Calculated properties

DFT (r2SCAN) predicts that a regular O atom (as a self-trapping site) near the interface of amorphous Al2O3 on amorphous InGa3Zn2O8 (a-InGa3Zn2O8 side, 5.8 Å from interface 1, local coordination 1 Ga + 2 In) (remark: one site in one model; shallow levels aren't counted) has a stable charge q between the valence and conduction band edges of a-InGa3Zn2O8 of 0.00 e. TASK gives Ge_Ga defect near the interface between amorphous HfO2 and the amorphous InGa3Zn2O8 beneath it (d = 0.6 Å from interface 2 into a-InGa3Zn2O8, local coordination 4 × O) (remark: one site in one model; shallow levels aren't counted; includes a wider rearrangement of the stack) a stable charge q between the valence and conduction band edges of a-InGa3Zn2O8 of 1 e.